Calculated properties

r2SCAN predicts that Rh2Ga (space group I4/mmm) has a ρλ along the worst axis of 10.6 ×10⁻¹⁶ Ω m².
r2SCAN gives NaPuWO4(SO4) (space group I-4) a me* (DOS) of 3.4 m₀, an effective conduction band density of states (300 K) of 1.5e+20 per cm³, a splitting between the lowest CB and the next like-spin CB of 0.10 eV, an energy offset to the CBM of the other spin channel of 1.12 eV, a hole mass of 42 m₀ and a mdh* of 19 m₀.
r2SCAN predicts that SrMgAg4 (space group F-43m) has a mean atoms-in-molecules (AIM) basin volume for Sr of 18.9 Å3, a mean atoms-in-molecules (AIM) basin volume for Mg of 11.8 Å3 and a mean atoms-in-molecules (AIM) basin volume for Ag of 24.6 Å3.
r2SCAN gives V4GaC2Sb (space group P-6m2) a density of states at the Fermi level of 0.53 per eV per atom.
r2SCAN predicts that rock salt NaH has an elastic modulus c11 of 49.0 GPa, an elastic modulus c12 of 12.1 GPa and an elastic modulus c44 of 24.0 GPa.
r2SCAN predicts that RhCuSn4 (space group I41/amd) has a calculated E_gap with SO coupling of 0.00 eV.
r2SCAN shifted to the HSE06 gap predicts that CuSeO4 (space group P-1) has a zero-frequency electronic refractive index of 1.79, an ion-clamped dielectric constant of 3.20, a RI at 589 nm of 1.82, a long-wavelength refractive-index anisotropy of 0.122, a Δn(589 nm) of 0.146 and an Abbe number of 29.
r2SCAN predicts that Zr2CuAu (space group P4mm) has a principal component of the electric field gradient at the copper site of -1.96 ×10²¹ V/m², a copper electric field gradient (EFG) asymmetry parameter of 0.00, a magnitude of the Cu quadrupole coupling constant of 10.4 MHz and a highest pure quadrupole resonance frequency of copper of 5.21 MHz.
r2SCAN gives Co3Cu2Al8 (space group Cmmm) an average net Bader charge per Co atom of -2.89 e, an average net Bader charge per Cu atom of -2.46 e and an average net Bader charge per Al atom of 1.70 e.
r2SCAN predicts that CuTaS2 (space group P63/mmc) has a density of states at the Fermi level of 0.034 per eV per atom.
r2SCAN+U predicts that NaPuCl4 (space group P4/mmm) has a magnetic moment at the Pu site of 4.80 μ_B.
r2SCAN+rVV10 gives BiAl2Te4 (space group I4/m) an electron effective mass m* of 0.99 m₀.
r2SCAN gives Sr(AsF6)2 (space group Pm-3m) an average net Bader charge per Sr atom of 1.85 e, an average net Bader charge per As atom of 3.27 e and an average net Bader charge per F atom of -0.70 e.
r2SCAN predicts that BaAgCd2 (space group Cmcm) has a NN Ag–Cd separation of 2.92 Å and a NN Ba–Ag separation of 3.23 Å.
r2SCAN shifted to the HSE06 gap gives KOsTeO6 (space group P312) a zero-frequency electronic refractive index of 2.05, an ion-clamped dielectric constant of 4.19, a RI at 589 nm of 2.33, a long-wavelength refractive-index anisotropy of 0.403, a Δn(589 nm) of 0.783 and an energy at which direct absorption first reaches 1 per micrometre of 2.16 eV.
r2SCAN predicts that LaZn3P3 (space group Pnma) has a volume per atom of 19.5 A^3/atom.